compound	case	theory	remark	average S–Zr ICOHP of added S bonded to 3 Zr [eV]	mean S-Zr bond order (ICOBI) for added S bonded to 3 Zr
initially bare (-111)-oriented monoclinic ZrO2 with 6.8 × 10¹⁴ S atoms/cm² incorporated in place of O	in-plane supercell area: 1.33 nm2	r2SCAN+rVV10	from a provisional projection	-3.62	0.67